DFT results

[vdW-DF-cx] Hf2TiSnTe2S6 (Pm) (remark: doubtful: it includes the strain energy of another functional's geometry): energy of mixing from Hf2TiSnS8 and Hf2TiSnTe8 in the P2/m structure = -0.084 meV/atom